Within PBEsol, RbLiSnF6 (P312) is found to have a lowest Γ-point phonon frequency excluding acoustic modes (imaginary reported as negative) of 63.39 1/cm.

CoAuCu4Sn6 (P-3m1, trigonal) was studied in MACE-MPA-0 (machine-learned potential), where its lowest Γ-point phonon frequency excluding acoustic modes (imaginary reported as negative) equals 37.71 1/cm.

Sc3HfSn2C2 (P3m1) was studied in PBEsol, where its lowest Γ-point phonon frequency excluding acoustic modes (imaginary reported as negative) equals 60.10 1/cm.

MgAg4Al2 (R-3m, rhombohedral) was studied in PBEsol, where its lowest Γ-point phonon frequency excluding acoustic modes (imaginary reported as negative) equals 46.89 1/cm.

Within r2SCAN, CoPt2Ni3 (P3m1, trigonal) is found to have a lowest Γ-point phonon frequency excluding acoustic modes (imaginary reported as negative) of 50.64 1/cm.

Within PBEsol, CrGeO4 (I4_1md, tetragonal) is found to have a lowest Γ-point phonon frequency excluding acoustic modes (imaginary reported as negative) of 158.8 1/cm.

Within SevenNet-l3i5 (machine-learned potential), SrIrZn2 (P63/mmc) is found to have a lowest Γ-point phonon frequency excluding acoustic modes (imaginary reported as negative) of 27.18 1/cm.

MgHfZrZn (P4mm) was studied in PBEsol, where its lowest Γ-point phonon frequency excluding acoustic modes (imaginary reported as negative) equals 90.50 1/cm.

Within PBEsol, Ti3Mo2Al (P4/mmm, tetragonal) is found to have a lowest Γ-point phonon frequency excluding acoustic modes (imaginary reported as negative) of 101.0 1/cm.

Within PBEsol, Y3Co2Sn3 (C2/m) is found to have a lowest Γ-point phonon frequency excluding acoustic modes (imaginary reported as negative) of 63.62 1/cm.

Within SevenNet-l3i5 (machine-learned potential), CrRh4 (I4/m) is found to have a lowest Γ-point phonon frequency excluding acoustic modes (imaginary reported as negative) of 115.8 1/cm.

Within PBEsol, Ca2BiF (P4/nmm, tetragonal) is found to have a lowest Γ-point phonon frequency excluding acoustic modes (imaginary reported as negative) of 46.58 1/cm.

In5Al (Cmmm, orthorhombic) was studied in PBEsol, where its lowest Γ-point phonon frequency excluding acoustic modes (imaginary reported as negative) equals 26.26 1/cm.

La2Y3 (R-3m, rhombohedral) was studied in vdW-DF2, where its lowest Γ-point phonon frequency excluding acoustic modes (imaginary reported as negative) equals 35.29 1/cm.

In2Ga3As3Sb2 (Cm) was studied in PBEsol, where its lowest Γ-point phonon frequency excluding acoustic modes (imaginary reported as negative) equals 38.04 1/cm.

Within SevenNet-l3i5 (machine-learned potential), BaIrRhSi2 (I-4m2, tetragonal) is found to have a lowest Γ-point phonon frequency excluding acoustic modes (imaginary reported as negative) of 78.34 1/cm.

Within PBEsol, ScPtIn2 (Cmcm, orthorhombic) is found to have a lowest Γ-point phonon frequency excluding acoustic modes (imaginary reported as negative) of 66.71 1/cm.

BaZnInGa2 (Imm2, orthorhombic) was studied in PET-OMAD-S (machine-learned potential), where its lowest Γ-point phonon frequency excluding acoustic modes (imaginary reported as negative) equals 62.01 1/cm.

Within PBEsol, Cs2CuAuI6 (I4/mmm) is found to have a lowest Γ-point phonon frequency excluding acoustic modes (imaginary reported as negative) of 22.61 1/cm.

Within PET-MAD-S 1.6 (machine-learned potential), YSc5S6 (C2/m, monoclinic) is found to have a lowest Γ-point phonon frequency excluding acoustic modes (imaginary reported as negative) of 113.0 1/cm.

Within PBEsol, PdAg2GaF6 (P-1, triclinic) is found to have a lowest Γ-point phonon frequency excluding acoustic modes (imaginary reported as negative) of 64.79 1/cm.

Ag9Cu (P4/mmm, tetragonal) was studied in PET-OMAD-S (machine-learned potential), where its lowest Γ-point phonon frequency excluding acoustic modes (imaginary reported as negative) equals 38.45 1/cm.

Ba2LaAg6 (P6/mmm, hexagonal) was studied in PBEsol, where its lowest Γ-point phonon frequency excluding acoustic modes (imaginary reported as negative) equals 49.96 1/cm.

Sc5Co2 (C2/c, monoclinic) was studied in PBEsol, where its lowest Γ-point phonon frequency excluding acoustic modes (imaginary reported as negative) equals 61.81 1/cm.

Within SevenNet-0 (machine-learned potential), La2Al2Se (R-3m, rhombohedral) is found to have a lowest Γ-point phonon frequency excluding acoustic modes (imaginary reported as negative) of 72.03 1/cm.

Within MACE-MPA-0 (machine-learned potential), SrCaPtAl (R3m) is found to have a lowest Γ-point phonon frequency excluding acoustic modes (imaginary reported as negative) of 80.77 1/cm.

InGa4P4As (R3m, rhombohedral) was studied in PBEsol, where its lowest Γ-point phonon frequency excluding acoustic modes (imaginary reported as negative) equals 45.57 1/cm.

Within SevenNet-l3i5+D3(BJ) (machine-learned potential), InGaSe2 (Imm2) is found to have a lowest Γ-point phonon frequency excluding acoustic modes (imaginary reported as negative) of 16.07 1/cm.

VTaC2 (C2/m, monoclinic) was studied in PET-MAD-S 1.6 (machine-learned potential), where its lowest Γ-point phonon frequency excluding acoustic modes (imaginary reported as negative) equals 56.92 1/cm.

Au2Zn2In (P4/mbm, tetragonal) was studied in PBEsol+SOC, where its lowest Γ-point phonon frequency excluding acoustic modes (imaginary reported as negative) equals 16.03 1/cm.

Within r2SCAN, BaMnRhP2 (I-4m2, tetragonal) is found to have a lowest Γ-point phonon frequency excluding acoustic modes (imaginary reported as negative) of 84.73 1/cm.

Within MACE-MPA-0 (machine-learned potential), PdNi6 (R-3m, rhombohedral) is found to have a lowest Γ-point phonon frequency excluding acoustic modes (imaginary reported as negative) of 60.97 1/cm.